DFT results

r2SCAN meta-GGA run on amorphous InGaZnO4 with a low mass density of 4.75 g cm⁻³, O atom (bonded to 1 In and 2 Ga; 2.97 Å from the defect) at an O vacancy holding one H (charge +1; as H on metal; the missing O was bonded to 1 In, 1 Ga and 2 Zn; nearest metals Zn at 1.7 Å, Zn at 1.9 Å, Ga at 2.2 Å, In at 2.5 Å and Zn at 3.1 Å) (remark: not checked against measurements; a learned potential made the glass; without the cell's charged background, about 0.2 eV higher per unit of positive charge; with the core hole its sign may differ) finished: initial-state ΔBE(O 1s) vs. the O mean in the defect-free film = 0.38 eV, initial-state O 1s core-level shift (CLS) from the same atom's binding energy in the pristine structure = 0.00 eV